Calculated properties

Task: estimate the r²SCAN result for TiPdZn6 (space group P4/mmm).
Answer: density of states at the Fermi energy 0.29 per eV per atom

Task: estimate the r²SCAN result for TiW3Fe8 (space group P3m1).
Answer: average Bader charge of Ti 1.43 e, average Bader charge of W 0.10 e and average Bader charge of Fe -0.22 e

Task: estimate the r2SCAN+rVV10 result for K2LiHoCl6 (space group P2_1/c) (remark: 4f levels left out).
Answer: hull distance 15 meV/atom and ρ 3.01 g/cm3

Q: What does r2SCAN+SOC give for Na5UO2(HSO4)(SO4)3·H2O (space group P-1)?
A: The spin splitting of the valence band is 0.00 meV, the linear-in-k valence-band spin-splitting parameter is 0.00 eV Å, the magnitude of the conduction-band spin splitting is 0.00 meV and the conduction-band spin-splitting coefficient α is 0.00 eV Å.

Task: estimate the r2SCAN+rVV10 result for Tl2NpPu2S6 (space group C2/m).
Answer: effective mass of holes at 3° to the a-axis 15 mₑ and hole effective mass along b 18 mₑ

Task: estimate the r²SCAN result for CaAu2Zn2Ga (space group P-3m1).
Answer: 3d-projected local density of states at the Fermi level per eV per calcium atom 0.38, 5d-projected local density of states at the Fermi level per eV per gold atom 0.068, 3d-projected local density of states at the Fermi level per eV per zinc atom 0.007, 4s-projected local density of states at the Fermi level per eV per gallium atom 0.072 and 4p-projected local density of states at the Fermi level per eV per gallium atom 0.49

Task: estimate the r²SCAN result for Mn2NiAuN (space group P4/mmm).
Answer: Mn 3d orbital occupancy per atom 5.5, normalized first moment of the occupied Mn 3d projected density of states about EF -3.42 eV, Ni 3d orbital occupancy per atom 8.8, normalized first moment of the occupied Ni 3d projected density of states about EF -1.87 eV, Au 5d orbital occupancy per atom 9.7 and normalized first moment of the occupied Au 5d projected density of states about EF -5.22 eV

Q: What does r2SCAN+rVV10 give for C24H22Na2O12P4 (space group P-1)?
A: The band gap pressure coefficient is -48.1 meV/GPa, the calculated band gap volume deformation potential is 1.12 eV, the calculated dE_g^dir/d ln V is 0.88 eV and the bulk modulus under hydrostatic loading is 23.4 GPa.